First-principles data

Compound & Space group & Case & Theory & Remark & Result \\
\hline
ordered Hf0.5Zr0.5O2 & Pc & F atom occupying an O lattice site adjacent to H in an interstitial position, at an O site coordinated by 1 Hf and 2 Zr (mean distance 2.11 Å), magnetic moment 0 μB in charge state 0 and 1 μB in charge state -1 & HSE06 & one charge is never the lowest (negative U); from an extrapolated curve; such barriers missed their lab check, and real ones can be far lower & classical activation energy for electron capture at charge 0, from the CC diagram 0.06 eV; Marcus activation energy for electron capture by the defect in charge state 0 0.06 eV \\
SiH3SiHSiH3(ads) on Mo3Si(110) (Si-term., 3.7 PF3/nm² preadsorbed) & - & A = 1.35 nm² & RPBE//rev-vdW-DF2 & the same calculation in rev-vdW-DF2 missed its lab check on clean surfaces; the layer rearranges into a higher form than its reference, and a lower one may exist; an adsorbate has partly split & E_ads − E_ads(clean surface), positive if weaker 1.54 eV \\
the gas-phase abstraction Ru(C2H5)Cp(CO)2 + F → Ru(C2H4)Cp(CO)2 + HF & - & - & ωB97X-D3(BJ) & - & ΔS of reaction at 1 bar and 298 K 27.8 J/(mol K); ΔZPVE from reactants to products -14.6 kJ mol⁻¹ \\
HfF4(100) facet & - & ligand transfer F* + Ti(NMe2)4 → NMe2* + TiF(NMe2)3, which hands NMe2 to a top Hf atom (originally bonded to 6 F), cell area 1.52 nm² & r2SCAN+rVV10 & - & ΔZPE of activation from the adsorbed state -0.02 eV; ZPE correction to the transition-state energy (vs. separated reactants) 0.05 eV; zero-point correction to the adsorption energy before reaction 0.07 eV; ΔZPE of reaction (separated reactants → separated products) 0.04 eV \\
amorphous InGaZnO4 with 6.9 OH per nm² & - & band of the O-H stretch of OH bonded to Ga (one mode per cell) at the reacting site after the step O-HfCl3* + H2O → O-HfCl2(OH)* + HCl (earlier: HfCl4 binds at O-H and loses Cl as HCl), 1.2 nm² cell & rev-vdW-DF2 & such values missed their lab check in r2SCAN+rVV10; one small patch, and a learned potential made the glass; other bonds also changed, which the equation doesn't show; the product may have lower forms & harmonic frequency 3678 cm-1 \\
reaction MoH* + H* → Mo* + H2* on Mo/Si-terminated tetragonal MoSi2(110) & - & - & harmonic transition-state theory on RPBE//rev-vdW-DF2 & - & log10 of the forward reaction rate per site in s⁻¹ at unit coverages and 200 °C 9.4; log10 of the forward reaction rate per site in s⁻¹ at unit coverages and 300 °C 10.0; log10 of the forward reaction rate per site in s⁻¹ at unit coverages and 400 °C 10.4; log10(k_rev/s⁻¹) at 300 °C, per site at unit coverages 11.6 \\
In-Zn-O in the amorphous phase (In:Zn at. ratio 1:2) & - & Zn atom (bonded to 4 O; 3.40 Å from the defect) at interstitial H (charge -1; as H on metal; nearest metals In at 1.9 Å, Zn at 2.0 Å, In at 2.2 Å, In at 3.2 Å and In at 3.2 Å) & r²SCAN & not checked against measurements; a learned potential made the glass; usually not the lowest form at this charge; without the cell's charged background, about 0.2 eV higher per unit of positive charge; with the core hole its sign may differ & initial-state Zn 1s core-level shift (CLS) from the mean Zn binding energy in the defect-free film -0.13 eV; initial-state chemical shift of the Zn 1s XPS binding energy from the same atom's defect-free value 0.01 eV \\
Hf(MeCp)2 adsorbed on Si-terminated HfSi(210) (axes b < c < a) & - & - & optB88-vdW//rev-vdW-DF2 & the same calculation in rev-vdW-DF2 missed its lab check & formation energy with Hf(s), CH4(g) and H2(g) as reference states 9.76 eV \\
amorphous SiO2 slab terminated with OH at an areal density of 4.1 nm⁻² & - & etch step (*O)2SiF2 + H(g) → (*O)SiHF2 + *O• (H• breaking the Si-O back bond, from the Si side; once the site has reacted with 1 HF), reactant geometry around one Si of the site: r(Si-F) = 1.57, 1.58 Å, r(Si-O) = 1.60, 1.61 Å, the 1.61 Å bond dissociates, in-plane cell area 1.45 nm² & r2SCAN+rVV10 & not checked against measurements; its electronic state is in doubt; one patch of a glass that a learned potential made; one site of one small amorphous model; other bonds change too; the surface is metastable, as it has a lower form & ΔE (separated reactants → product) 2.00 eV \\
otherwise hydrogen-terminated diamond(111) & - & reaction H(g) + SiH3* → SiH2* + H2(g) (abstraction by a radical) at a surface C atom, H on an adjacent C, 0.88 nm² surface cell & RPBE//r2SCAN+rVV10 & r2SCAN+rVV10 missed its lab check on barriers & activation barrier relative to the adsorbed state 0.00 eV; ΔETS with reactants at infinite separation as reference 0.09 eV; reverse barrier from the adsorbed products 0.97 eV; maximum uphill energy along the full pathway through desorption, from any state to any later one 0.09 eV \\
transition state for the gas-phase protolysis reaction TiF4 + HBr → TiBrF3 + HF & - & singlet-state reaction & ωB97X-D3(BJ) & - & bond-forming H···F distance 1.20 Å; Mayer bond order of the forming H-F bond 0.38 \\
aqueous cleavage of the Si-H bond of Si(OH)-H on an edge of a ten-atom cage cut from silicon and capped with H, as on a (100) face (a cluster model of silicon) by acid hydrolysis with H3O⁺ & - & microsolvated by 3 additional H2O, c(etchant) = 1 mol/L, direct path without an adduct & ωB97M-V/SMD//B3LYP-D4 & this method missed its lab check; the change with temperature is unreliable; probably too high, as the hydronium must stay beside the bond & Gibbs free energy of activation ΔG‡ at 80 °C for the greatest climb from the reactants or any previously reached minimum 127.9 kJ mol⁻¹; per-bond log10 TST rate (rate in s⁻¹) for 1 M etchant at T = 80 °C -6.0; Gibbs free energy of activation ΔG‡ at 160 °C for the greatest climb from the reactants or any previously reached minimum 142.7 kJ mol⁻¹; per-bond log10 TST rate (rate in s⁻¹) for 1 M etchant at T = 160 °C -4.3 \\
rearranged form of fluorinated β-Ga2O3(010), with terminal F and bridging F & - & recoil ejection of F from the surface, primary knock-on atom F, 0.31 Å deeper than the outermost atom, 2 F–Ga bonds to the slab, directed along the normal toward vacuum, 1.37 nm² cell, 0 K & r2SCAN molecular dynamics & not checked against measurements; from the kinematics of one elastic head-on hit from behind, so not a sputtering threshold & minimum incident He ion energy to reach the recoil threshold 11.5 eV; minimum incident Ne ion energy to reach the recoil threshold 6.61 eV; minimum incident Ar ion energy to reach the recoil threshold 7.55 eV; minimum incident Kr ion energy to reach the recoil threshold 11.0 eV; minimum incident Xe ion energy to reach the recoil threshold 14.9 eV; critical electron-beam energy for recoil ejection 54.3 keV \\
(110) surface of germanium with every outermost atom terminated by a single hydrogen atom & - & etch step (*Ge)Ge(OH)3 + H2O(g) + NH3(g) → *GeH + Ge(OH)4(g) + NH3(g) (H2O breaking the last Ge-Ge back bond, with NH3 as the proton's relay; once the site has reacted with 2 H2O), in-plane cell area of 1.36 nm² & r2SCAN+rVV10 & may include the relief of strain in an etched pit & bond length d_Ge–H in the product for the bond formed in the reaction 1.54 Å \\
In-Ga-O in the amorphous phase (In:Ga at. ratio 3:1) & - & In atom (bonded to 6 O; 3.77 Å from the defect) at an O vacancy holding one H (charge +1; as H on metal; the missing O was bonded to 3 In and 1 Ga; nearest metals In at 2.0 Å, In at 2.4 Å, Ga at 2.5 Å, In at 2.6 Å and In at 2.8 Å) & LAK on r2SCAN geometries & such values missed their lab check, which had only other elements; a learned potential made the glass; includes a lasting rearrangement of the glass; the sign means little, as η is near 1 & C_Q (e²qQ/h) of ¹¹⁵In -161 MHz \\
HfH3(CH3O) + H2 → HfH4 + CH3OH (gas-phase protonolysis) & - & - & CCSD(T)//ωB97X-D3(BJ) & the same calculation in ωB97M-V missed its lab check on transition metals' reaction enthalpies & H(products) − H(reactants) at 298 K 223.9 kJ mol⁻¹ \\
F-terminated amorphous HfO2 (6.7 F nm⁻²) & - & C atom (bonded to 3 H and Si; one of 6 alike) of intact adsorbed SiMe3(NHSiMe3), coverage = 0.84/nm2 & HSE06 ΔSCF on r2SCAN+rVV10 geometries & not checked against measurements; one small patch, and a learned potential made the glass; the surface is metastable, as it has a lower form & core-level C 1s binding-energy shift (relative to C bonded to 3 H and Si in gaseous SiMe3(NHSiMe3)) 0.27 eV \\
reaction NiCp2* → Ni(Cp)* + (Cp)* on Ni/Si-terminated NiSi(111) precovered with 1.3 (Cp) per nm² & - & A = 1.54 nm² & harmonic transition-state theory on RPBE//rev-vdW-DF2 & the saddle is mainly another motion than the bond's breaking; may be too fast, as any rise to the separated fragments isn't counted & log10 kf(200 °C) in s⁻¹ 1.7; log10 kf(300 °C) in s⁻¹ 3.9; log10 kf(400 °C) in s⁻¹ 5.4 \\
3C-SiC & - & B atom occupying a Si lattice site adjacent to an O atom occupying a C lattice site, 3C polytype, charge +1, C3v symmetry, atom: the defect's B, with 3 C as neighbours & r²SCAN & - & single-atom spring constant k_max along the stiffest direction with all other atoms clamped 23.0 eV/Å²; middle eigenvalue of the on-site force-constant matrix with all other atoms held fixed 22.9 eV/Å²; self-force constant along the softest principal axis with the rest of the lattice frozen 15.5 eV/Å² \\
amorphous hydrogenated silicon-rich nitride (SiN:H) with 13 atomic percent hydrogen (simulation cell Si52N56H16) & - & reaction Si-Si + H2 → Si-H + H-Si of one molecule with one Si-Si bond, single representative site, bond length 2.43 Å, nearest neighbors 1 H, 2 N and 1 Si for the attacked Si and 3 N and 1 Si for the leaving Si, whose other bonds lie at 91°, 98° and 145° to the breaking bond & PBE0-D3(BJ) on r2SCAN+rVV10 geometries & not checked against measurements; the glass is a bond-switching model & initial-state energy (molecule next to the bond) referenced to the free gas and the bare glass -0.13 eV \\
WC & P-6m2 & interstitial F (F_i) diffusion, path involves C kick-out, forming F_C & r²SCAN & not checked against measurements; a lower path may have been missed & migration barrier for 3D diffusion without ZPE correction 3.65 eV; migration energy for three-dimensional diffusion including zero-point energy 3.60 eV \\
bare (0001)-oriented slab of hexagonal La2O3 & - & surface O atom (bonded to 4 La; 0.9 Å below the adsorbate-free surface's top heavy atom) beside reacted HBr (split into Br (on La) and H (on O)), coverage = 0.83/nm2 & HSE06 ΔSCF on r2SCAN+rVV10 geometries & its lab check passed, but had no case like this; the substrate's O line converged slowly; other products may be lower; a little less sure, as it converged slowly & ΔEB(O 1s) relative to the substrate line -0.14 eV \\
rearranged form of amorphous Al2O3 with OH, then modified (OH replaced by F: 5.4 per nm²) & - & recoil ejection of AlF from the surface, kick along the outward normal to the group AlF as a whole, which has 2 Al-O and 2 Al-F bonds to the surface and whose Al lies 1.39 Å below the highest atom, 1.11 nm² cell at 0 K, one trajectory after a recoil of 12.31 eV, the departing fragment being the kicked atoms with any ligands that hung on them, less any that have broken away & r2SCAN molecular dynamics & a learned potential made the glass & surface-ward force on the departing fragment at 103.99 fs -0.19 eV/Å; surface-ward force on the departing fragment at 139.99 fs -1.61 eV/Å \\
gaseous GaMe2(CH2Ph) & - & name: (benzyl)dimethylgallium & binary-encounter-Bethe (BEB) theory on G0W0 levels//ωB97X-D3(BJ) & not checked against measurements & Maxwellian-averaged ionization rate coefficient at an electron temperature of 2 eV 9.9e-16 m³/s; Maxwellian-averaged ionization rate coefficient at an electron temperature of 3 eV 6.9e-15 m³/s; Maxwellian-averaged ionization rate coefficient at an electron temperature of 5 eV 4e-14 m³/s; Maxwellian-averaged ionization rate coefficient at an electron temperature of 10 eV 2e-13 m³/s \\